Within ωB97X-D3(BJ), gaseous CrCp(OH) (name: (cyclopentadienyl)(hydroxo)chromium) is found to have a smallest chromium–carbon internuclear separation (central atom to ligand) of 2.286 Å, a maximum Cr–C distance (central atom to ligand) of 2.328 Å, an interatomic distance d(Cr-O) of 1.835 Å and a ∠(Cp_cent–Cr–O) of 173 °.